First-principles data

B2GP-PLYP-D3(BJ)//ωB97X-D3(BJ) run on vapor-phase elimination of atomic F from NbF5(OH2) to give NbF4(OH2) (remark: not checked against measurements) finished: ΔE_diss(0 K) = 5.39 eV
B2GP-PLYP-D3(BJ)//ωB97X-D3(BJ) run on the gas-phase dissociation HtBu-amd → CH3C(NH)NC(CH3)3 + tBu, parent molecule: N,N'-di-tert-butylacetamidine (remark: not checked against measurements) finished: ΔE_diss(0 K) = 3.33 eV
B2GP-PLYP-D3(BJ)//ωB97X-D3(BJ) run on gas-phase dissociation TiCl3(OEt) → TiCl2(OEt) + Cl (remark: not checked against measurements) finished: ΔE_diss(0 K) = 4.16 eV
PBE0-D3(BJ)//ωB97X-D3(BJ) run on gas-phase dissociation MoCp(CO)(NO) → MoCp(NO) + CO (remark: not checked against measurements; the double hybrid and the other functionals disagree; a ground state's spin is unsure) finished: ΔE_diss(0 K) = 2.17 eV
r2SCAN-D4//ωB97X-D3(BJ) run on gas-phase dissociation SnF4(NHMe2) → SnF3(NHMe2) + F (remark: not checked against measurements) finished: ΔE_diss(0 K) = 4.77 eV
ωB97M-V//ωB97X-D3(BJ) run on the gas-phase dissociation GaMe(NCO) → GaMe + NCO (remark: not checked against measurements) finished: ΔE_diss(0 K) = 2.80 eV
B2GP-PLYP-D3(BJ)//ωB97X-D3(BJ) run on vapor-phase elimination of atomic Br from CFBrI2 to give CFI2 (remark: not checked against measurements) finished: ΔE_diss(0 K) = 2.43 eV
B2GP-PLYP-D3(BJ)//ωB97X-D3(BJ) run on vapor-phase elimination of atomic H from AlH3 to give AlH2 (remark: not checked against measurements) finished: ΔE_diss(0 K) = 3.51 eV
r2SCAN-D4//ωB97X-D3(BJ) run on cleavage of the AlH–AsH3 bond in gas-phase AlH(AsH3) (remark: not checked against measurements; the neutral has a lower form) finished: ΔE_diss(0 K) = 0.26 eV
PBE0-D3(BJ)//ωB97X-D3(BJ) run on cleavage of the Sn(OH)3–OH bond in gas-phase Sn(OH)4 (remark: not checked against measurements) finished: ΔE_diss(0 K) = 3.59 eV
B2GP-PLYP-D3(BJ)//ωB97X-D3(BJ) run on cleavage of the CF3O–CHF2 bond in gas-phase CF3OCHF2, parent molecule: difluoromethyl trifluoromethyl ether (remark: not checked against measurements) finished: ΔE_diss(0 K) = 4.41 eV
CCSD(T)//ωB97X-D3(BJ) run on gas-phase dissociation n-C6H14 → nPr + nPr, parent molecule: hexane (remark: not checked against measurements) finished: ΔE_diss(0 K) = 3.75 eV
r2SCAN-D4//ωB97X-D3(BJ) run on gas-phase dissociation GeH2Me2 → GeHMe2 + H (remark: not checked against measurements) finished: ΔE_diss(0 K) = 3.49 eV
ωB97M-V//ωB97X-D3(BJ) run on the gas-phase dissociation FeI3 → FeI2 + I (remark: not checked against measurements; unsure, as CCSD(T) disagrees) finished: ΔE_diss(0 K) = 0.89 eV
ωB97M-V//ωB97X-D3(BJ) run on the gas-phase dissociation Se(SiH3)Cl → SeCl + SiH3 (remark: not checked against measurements) finished: ΔE_diss(0 K) = 3.00 eV
PBE0-D3(BJ)//ωB97X-D3(BJ) run on the gas-phase dissociation W(SiMe3)F5 → WF5 + SiMe3 (remark: not checked against measurements) finished: ΔE_diss(0 K) = 1.89 eV
B2GP-PLYP-D3(BJ)//ωB97X-D3(BJ) run on vapor-phase elimination of atomic F from CH2FCHF to give CH2FCH, parent molecule: 1,2-difluoroethyl radical (remark: not checked against measurements; a ground state's spin is unsure) finished: ΔE_diss(0 K) = 5.16 eV
r2SCAN-D4//ωB97X-D3(BJ) run on vapor-phase elimination of atomic O from CHF2O to give CHF2, parent molecule: difluoromethoxy radical (remark: not checked against measurements) finished: ΔE_diss(0 K) = 4.31 eV
PBE0-D3(BJ)//ωB97X-D3(BJ) run on gas-phase dissociation iPrCpH → iPrCp + H, parent molecule: 1-isopropylcyclopentadiene (remark: not checked against measurements) finished: ΔE_diss(0 K) = 3.27 eV
PBE0-D3(BJ)//ωB97X-D3(BJ) run on gas-phase dissociation InH2(SiMe3) → InH(SiMe3) + H (remark: not checked against measurements) finished: ΔE_diss(0 K) = 2.83 eV
PBE0-D3(BJ)//ωB97X-D3(BJ) run on gas-phase dissociation InCl(OiPr) → InCl + OiPr (remark: not checked against measurements) finished: ΔE_diss(0 K) = 1.10 eV
ωB97M-V//ωB97X-D3(BJ) run on gas-phase dissociation SiI(OMe) → Si(OMe) + I (remark: not checked against measurements) finished: ΔE_diss(0 K) = 3.15 eV
ωB97M-V//ωB97X-D3(BJ) run on gas-phase dissociation GaCl3(NHMe2) → GaCl3 + HNMe2 (remark: not checked against measurements) finished: ΔE_diss(0 K) = 1.61 eV
r2SCAN-D4//ωB97X-D3(BJ) run on gas-phase dissociation HfCl4(SMe2) → HfCl3(SMe2) + Cl (remark: not checked against measurements) finished: ΔE_diss(0 K) = 5.10 eV
r2SCAN-D4//ωB97X-D3(BJ) run on the gas-phase dissociation SiF2ClI → SiF2I + Cl (remark: not checked against measurements) finished: ΔE_diss(0 K) = 4.66 eV
PBE0-D3(BJ)//ωB97X-D3(BJ) run on gas-phase dissociation IrCp(CO)(OH2) → IrCp(CO) + H2O (remark: not checked against measurements; a ground state's spin is unsure) finished: ΔE_diss(0 K) = 0.80 eV
r2SCAN-D4//ωB97X-D3(BJ) run on vapor-phase elimination of atomic H from SiH2 to give SiH (remark: not checked against measurements) finished: ΔE_diss(0 K) = 3.11 eV
PBE0-D3(BJ)//ωB97X-D3(BJ) run on gas-phase dissociation Si(allyl)Cl3 → SiCl3 + allyl (remark: not checked against measurements) finished: ΔE_diss(0 K) = 3.12 eV
CCSD(T)//ωB97X-D3(BJ) run on vapor-phase elimination of atomic H from AsH2(NH2) to give AsH(NH2) (remark: not checked against measurements) finished: ΔE_diss(0 K) = 2.90 eV
B2GP-PLYP-D3(BJ)//ωB97X-D3(BJ) run on gas-phase dissociation ZnEt(iBu) → Zn(iBu) + C2H5 (remark: not checked against measurements) finished: ΔE_diss(0 K) = 2.77 eV
PBE0-D3(BJ)//ωB97X-D3(BJ) run on vapor-phase elimination of atomic O from SnO2 to give SnO (remark: not checked against measurements) finished: ΔE_diss(0 K) = 2.36 eV
PBE0-D3(BJ)//ωB97X-D3(BJ) run on reaction FeH(g) → Fe(g) + H(g) (remark: not checked against measurements) finished: ΔE_diss(0 K) = 2.01 eV